| Compound | Space group | Case | Functional | Remark | Result |
|---|---|---|---|---|---|
| Ga$_{2}$Se$_{5}$ | I4/m, no. 87 | - | r²SCAN+rVV10 | - | enthalpy of formation -0.46 eV/atom |
| Zn$_{2}$BiSb$_{3}$ | P4$_{1}$, no. 76 | temperature: 900, bands: hse06, carriers: electrons, doping: 19 | strained cells' stresses (r²SCAN) | - | longitudinal modulus C$_{L}$ as entered in AMSET 71 GPa |
| Na2CoF4 | Pbam | - | DFT-r2SCAN | the magnetic order is undecided | magnetic moment per atom 0.00 μB per atom |
| Ni$_{9}$O$_{14}$ | P$\bar{1}$, no. 2 | - | Boltzmann equation in r²SCAN+U | without scattering by spins | lattice thermal conductivity anisotropy κ$_{max}$/κ$_{min}$ at 300 K (r2SCAN+U) 2.8; lattice thermal conductivity along the least conductive direction at 300 K (r2SCAN+U) 8.35 W/m·K |
| CuIn$_{4}$Se$_{6}$ | P1, no. 1 | - | DFT-HSE06 | - | theoretical bandgap energy 1.62 eV |
| LuAgMgTe$_{3}$ | P6$_{3}$mc, no. 186 | temperature: 300 | DFT-r2SCAN | - | largest eigenvalue of κ$_{lat}$ (r2SCAN, phonon BTE, T = 300 K) 1.15 W/m·K; average lattice thermal conductivity κ$_{L}$ at 300 K without isotope scattering (Boltzmann transport equation, r2SCAN) 1.01 W/m·K; 4-phonon to total scattering rate ratio for heat-carrying modes (phonon BTE, r2SCAN, 300 K) 30.5 %; MFP below which phonons contribute 50% of κ$_{lat}$ at 300 K (r²SCAN, BTE) 43.8 nm; lattice contribution to the thermal conductivity along a at 300 K (Boltzmann transport, r2SCAN functional) 1.15 W/m·K; phonon thermal conductivity along b at 300 K from r²SCAN Boltzmann transport calculations 1.15 W/m·K |
| KVCl$_{6}$ | C2/c, no. 15 | - | r²SCAN+rVV10 | - | orientation-averaged dn/dp 128.94 10⁻³ per GPa; highest photoelastic stress coefficient 159.66 per TPa; largest longitudinal-mode acousto-optic figure of merit 936.12 10⁻¹⁵ s³/kg; maximum n⁷p²/(ρv) for Brillouin scattering 9680 10⁻⁹ m² s/kg |
| Ba$_{3}$CdTe$_{5}$ | P6$_{3}$/m, no. 176 | - | r²SCAN+rVV10 with independent particles and HSE06's gap, where absorption reaches 1 per μm | by direct transitions alone, 0.45 eV above the indirect gap | E(α = 1 μm⁻¹) 1.02 eV |
| Sc$_{3}$InS$_{6}$ | R3, no. 146 | - | DFT-HSE06 | - | magnetic moment per atom 0.00 μB per atom |
| Ge$_{3}$W$_{4}$S$_{11}$ | P$\bar{3}$, no. 147 | - | r²SCAN+rVV10 | - | volume per atom 19.8 Å³/atom |
| KNaSnSi$_{3}$As$_{6}$ | C2/c, no. 15 | - | DFT-r2SCAN | - | enthalpy of formation -0.30 eV/atom |
| Cs$_{2}$ZnPb(3 1 0) | Cmcm, no. 63 | - | DFT-r2SCAN | - | surface energy γ 0.20 J m⁻² |